DFT results

| Crystal | Space group | System | Theory | Remark | Formation energy E<sub>f</sub> [eV] |
|---|---|---|---|---|---|
| Hf<sub>3</sub>ZrCN<sub>3</sub> | Pmm2, orthorhombic | neutral N vacancy (site 2 of 3), relative to the pure elements, supercell of 32 atoms | PBEsol | - | 3.84 |
| HfSnS2Se2 | P3m1 | neutral Sn-on-S antisite (next to 3 Sn), 24-atom cell, from the pure elements | r2SCAN | doubtful: it includes the strain energy of another functional's geometry | 2.58 |